Pb$_{2}$GaCl$_{7}$ (Pmn2$_{1}$, no. 31) by r2SCAN+rVV10 → net magnetization 0.00 μB/atom
ZnWO$_{4}$ (P6$_{3}$mc, no. 186) by DFT-PBE → net magnetization 0.00 μB/atom
H4P4O12 (I-4) by DFT-r2SCAN → net magnetization 0.00 μB/atom
La$_{2}$Lu$_{4}$O$_{9}$ (C2/m, no. 12) by DFT-PBE → net magnetization 0.00 μB/atom